Calculated properties

Calculations on Ba2SrMnS6 [Fm-3m, #225] with OFR2 yield a N(E) within ~0.4 eV of E_F of 0.756 states/eV per atom, a DOS spin polarization near E_F of -2.49 % and a maximum spin magnetic moment on a single atom of 2.736 μB.

With DFT-PBEsol, we obtain for scheelite-type scandium orthovanadate (remark: doubtful) a m_h* (harmonic average over directions) of 1.744 m_0.

Calculations on the (100) surface of In2AlN2As [Imm2] (5.5 Å film) with DFT-r2SCAN yield a surface energy σ of 1.09 J m-2.

Calculations on Au substituting for Pt in ScPtGe [Pnma] (1 in 8) with BEEF-vdW (remark: doubtful: it includes the strain energy of another functional's geometry) yield a substitution energy of 1.19 eV.

With DFT-r2SCAN, we obtain for the Sn_Co defect in C15 NbCo2 [Fd-3m, #227] (substitution level 1/16) a substitution energy of 0.36 eV.

With MACE-MPA-0 (machine-learned potential), we obtain for the (110) surface of Mg4Sc5Al [P4/mmm] (7.4 Å film) a surface energy σ of 1.04 J m-2.

Calculations on a (100)-oriented surface of PdAg5 [Cmmm, #65] (slab thickness = 8.1 Å) with HSE12 yield a N(E) within ~0.2 eV of E_F of 0.189 states/eV per atom.

Calculations on the Zr_Zn (q = 0) defect in ZrCu2Zn [Fm-3m, #225] (relative to the pure elements, supercell of 32 atoms) with DFT-PBEsol yield a formation energy of 1.75 eV.

With DFT-PBEsol, we obtain for IrCo3Ni [Cm] a N(E) within ~0.4 eV of E_F of 1.267 states/eV per atom, a DOS spin polarization near E_F of -40.44 %, a shear modulus (VRH average) of 127.9 GPa, a Young's modulus (Voigt–Reuss–Hill average) of 328.0 GPa, a maximum spin magnetic moment on a single atom of 1.755 μB and a Poisson's ratio (Hill) of 0.282.

With DFT-HSE06, we obtain for a (110)-oriented surface of Mn2Fe3Co2 [C2/m, #12] (slab thickness = 7.6 Å) a work function φ of 3.83 eV.

Calculations on a (11-20)-oriented surface of Y4InSnC2 [P-6m2, #187] (slab thickness = 7.1 Å) with PET-OMAD-S (machine-learned potential) yield a surface energy σ of 0.93 J m-2.

Calculations on the Bi_Te defect (site 1 of 2) in InSbTe2 [R3m, #160] (substitution level 1/14) with LAK (remark: doubtful: it includes the strain energy of another functional's geometry) yield a substitution energy of 0.98 eV.

With GW (G0W0 from r2SCAN), we obtain for the V_Cl (q = 0) defect (site 1 of 3) in caesium tetrachloroaluminate (CsAlCl4) [Pnma, #62] (24-atom host supercell) (remark: doubtful) a theoretical max. energy gap near E_F of 4.149 eV.

With DFT-HSE06, we obtain for the V_Ni (q = 0) defect in La2Ru3Ni [R-3m, #166] (24-atom host supercell) a N(E) within ~0.4 eV of E_F of 0.505 states/eV per atom.

Calculations on Mn12Al3Ga [Im-3m] with DFT-PBEsol yield a V/N of 11.6 Å3/atom.

With DFT-HSE06, we obtain for CaPb2Te3 [P-3m1, #164] a theoretical direct band gap of 1.624 eV.

With rVV10, we obtain for the W_Zr defect in HfZrCGe [P-6m2, #187] (substitution level 1/8) a N(E) within ~0.4 eV of E_F of 0.400 states/eV per atom.

Calculations on a (001)-oriented surface of RbAgS3 [C2/c, #15] (slab thickness = 10.5 Å) with DFT-PBEsol yield a VBM depth below vacuum of 4.62 eV.

With DFT-r2SCAN, we obtain for a (001)-oriented surface of tetragonal potassium tetrahydridoborate (slab thickness = 13.0 Å) a VBM depth below vacuum of 6.96 eV.

Calculations on HfRhNiSn [F-43m, #216] with OFR2 yield a N(E) within ~0.2 eV of E_F of 0.666 states/eV per atom and an average band velocity magnitude at E_F of 3.396 10⁵ m/s.

With DFT-r2SCAN, we obtain for a (001)-oriented surface of Rh2B [Pnnm, #58] (slab thickness = 6.3 Å) a N(E) within ~0.2 eV of E_F of 0.939 states/eV per atom.

Calculations on Fe substituting for Ni in Sc3Ru2Ni [P4/mmm] (1 in 4) with WC (remark: doubtful: it includes the strain energy of another functional's geometry) yield a substitution energy of 1.38 eV.

Calculations on the Cl_F defect (next to 1 As) in CuAsF5 [C2/c, #15] (substitution level 1/20) with r2SCAN+D3(BJ)-ATM (remark: not the ground state) yield a total spin moment per cell of 4 μB and a maximum spin magnetic moment on a single atom of 0.789 μB.

With rev-vdW-DF2, we obtain for a (001)-oriented surface of MgPd2 [Pnma, #62] (slab thickness = 16.2 Å) a N(E) within ~0.2 eV of E_F of 0.425 states/eV per atom.

Calculations on the (010) surface of SrPt2SnAs [P21/m] (8.9 Å film) with WC+SOC yield a work function φ of 3.93 eV.

Calculations on a (110)-oriented surface of MgTaIr2 [P4/mmm, #123] (slab thickness = 8.5 Å) with r2SCAN+rVV10 (remark: doubtful: it includes the strain energy of another functional's geometry) yield a surface energy σ of 2.56 J m-2.

Calculations on a (110)-oriented surface of ZrTa2Nb3 [P4/mmm, #123] (slab thickness = 7.0 Å) with r2SCAN+SOC yield a work function φ of 4.64 eV.

Calculations on In2Ga2N3As [P3m1] with DFT-HSE06 yield a N(E) within ~0.2 eV of E_F of 0.061 states/eV per atom.

With DFT-HSE06, we obtain for the (11-20) surface of KScSe2 [R3m] (9.8 Å film) a theoretical bandgap of 2.44 eV.

Calculations on a (10-11)-oriented surface of W6Ni7 [R-3m, #166] (slab thickness = 8.0 Å) with EAM (force field) yield a surface energy σ of 2.69 J m-2.

Calculations on a (10-10)-oriented surface of V5Cr [P63/mmc, #194] (slab thickness = 4.3 Å) with DFT-r2SCAN yield a work function φ of 4.19 eV.

Calculations on the (110) surface of NbFe2In [Fm-3m] (6.4 Å film) with DFT (LDA) yield a net magnetic moment μ of 0.64 Bohr magnetons per atom.